{"formula": "low-density a-InGaZnO4 (ρ = 5.53 g/cm³)", "case": "In atom (bonded to 6 O; 3.98 Å from the defect) at interstitial H (charge -1; as H on metal; nearest metals Zn at 1.6 Å, Zn at 1.7 Å, Zn at 2.9 Å, Zn at 3.1 Å and In at 3.3 Å)", "xc": "r²SCAN", "remark": "such values missed their lab check, which had only other elements; a learned potential made the glass; usually not the lowest form at this charge", "C_Q(¹¹⁵In) [MHz]": -289, "EFG asymmetry parameter η": 0.08}
{"formula": "amorphous multicomponent oxide with In, Ga and Zn cations in a mole ratio of 4:1:1", "case": "In atom (bonded to 5 O at 2.05 to 2.34 Å), defect-free, melt-quenched sample 3", "xc": "LAK on r²SCAN geometries", "remark": "such values missed their lab check, which had only other elements; a learned potential made the glass", "C_Q(¹¹⁵In) [MHz]": 244}
{"formula": "amorphous In-Ga oxide (In:Ga = 3:1)", "case": "In atom (bonded to 6 O at 2.12 to 2.30 Å), defect-free, quenched sample 4", "xc": "r²SCAN", "remark": "such values missed their lab check, which had only other elements; a learned potential made the glass", "C_Q(¹¹⁵In) [MHz]": 157, "EFG asymmetry parameter η": 0.72}
{"formula": "In2O3 with an amorphous structure", "case": "In atom (with a share of the trapped electrons; neighbours O at 2.18, 2.19, 2.20 and 2.25 Å; nearest metal In at 3.04 Å; 2.29 Å from the defect) at interstitial H (charge -1; as a hydroxyl; nearest metals In at 2.3 Å, In at 2.6 Å, In at 2.7 Å, In at 2.8 Å and In at 3.0 Å)", "xc": "r²SCAN", "remark": "such values missed their lab check, which had only other elements; a learned potential made the glass; it may ionize in a larger cell; metals trap two of the electrons, and in HSE06 such forms are almost never as stable as charge +1; includes a lasting rearrangement of the glass", "C_Q(¹¹⁵In) [MHz]": -109, "EFG asymmetry parameter η": 0.60}
{"formula": "amorphous In-Ga-O with In:Ga = 1:1", "case": "In atom (bonded to 6 O at 2.05 to 2.39 Å), defect-free, melt-quenched sample 2", "xc": "HSE06 on r²SCAN geometries", "remark": "such values missed their lab check, which had only other elements; a learned potential made the glass", "C_Q(¹¹⁵In) [MHz]": -337}
{"formula": "amorphous In-Ga-Zn oxide (In:Ga:Zn = 3:1:2)", "case": "In atom (bonded to 6 O; 2.88 Å from the defect) at interstitial H (charge -1; as a hydroxyl; nearest metals Zn at 2.3 Å, Zn at 2.5 Å, In at 2.6 Å, In at 2.6 Å and In at 2.9 Å)", "xc": "r²SCAN", "remark": "such values missed their lab check, which had only other elements; a learned potential made the glass; it may ionize in a larger cell; metals trap two of the electrons, and in HSE06 such forms are almost never as stable as charge +1; the sign means little, as η is near 1", "C_Q(¹¹⁵In) [MHz]": -284, "EFG asymmetry parameter η": 0.92}
{"formula": "amorphous multicomponent oxide with In, Ga and Zn cations in a mole ratio of 2:2:1", "case": "In atom (bonded to 5 O; 3.47 Å from the defect) at interstitial H (charge -1; as a hydroxyl; nearest metals Ga at 2.4 Å, In at 2.4 Å, Zn at 2.5 Å, Zn at 2.7 Å and In at 3.1 Å)", "xc": "r²SCAN", "remark": "such values missed their lab check, which had only other elements; a learned potential made the glass; metals trap two of the electrons, and in HSE06 such forms are almost never as stable as charge +1; includes a lasting rearrangement of the glass", "C_Q(¹¹⁵In) [MHz]": -251, "EFG asymmetry parameter η": 0.51}
{"formula": "amorphous multicomponent oxide with In, Ga and Zn cations in a mole ratio of 2:1:2", "case": "In atom (bonded to 6 O; 3.76 Å from the defect) at an O vacancy (charge +2; the missing O was bonded to 3 In; nearest metals In at 2.5 Å, In at 2.5 Å, In at 2.5 Å, In at 3.3 Å and Zn at 3.4 Å)", "xc": "HSE06 on r²SCAN geometries", "remark": "such values missed their lab check, which had only other elements; a learned potential made the glass; includes a lasting rearrangement of the glass", "C_Q(¹¹⁵In) [MHz]": -237}